Calculated properties

formula & system & method & remark & (-1/-2) charge transition level above the VBM of Si0.5Ge0.5 [eV] \\
\hline
silicon vacancy (V_Si) near the interface of SiO2 with (001)-oriented Si0.5Ge0.5 coherently strained to silicon & z = 2.2 Å into Si0.5Ge0.5, with z = 0 at interface 1, site surrounded by 2 Ge and 2 Si nearest neighbours & r²SCAN & one site in one model; one charge is only metastable; the same calculation in HSE06 missed its lab check & 0.50 \\